Computed values

BiRhTh (F4̄3m) / r2SCAN+rVV10, averaged at 300 K / average hole effective mass 0.34 mₑ
HgO₄U (R3̄m) / r2SCAN+D4 / ΔHf -2.29 eV/atom